Pt8GeSi3 (#12), Ge_Si[0] (site 2 of 2), supercell of 24 atoms
functional: PBEsol
density of states within about 0.4 eV of the Fermi level: 0.260 states/eV per atom

Pt5InPb (#123)
functional: PW91
density of states within about 0.4 eV of the Fermi level: 0.490 states/eV per atom

NbWSe3Te (#156), V_Nb[0], supercell of 24 atoms
functional: LDA
density of states within about 0.4 eV of the Fermi level: 0.354 states/eV per atom

Cu2GeSe3 (copper germanium selenide) (#8), In_Ge, 1 out of 5
functional: PBE
density of states within about 0.4 eV of the Fermi level: 0.239 states/eV per atom

HfNi2Si2 (#139), Bi_Si, 1 out of 10
functional: PBE
density of states within about 0.4 eV of the Fermi level: 0.489 states/eV per atom

RuIrCu6Al8 (#65)
functional: PW91
density of states within about 0.4 eV of the Fermi level: 0.297 states/eV per atom

Pt5S5Se3Te2 (Cm)
functional: LDA
density of states within about 0.4 eV of the Fermi level: 0.261 states/eV per atom

TiAl3C3 (#194), P_C (3-fold site), 1 out of 18
functional: PBE
density of states within about 0.4 eV of the Fermi level: 0.240 states/eV per atom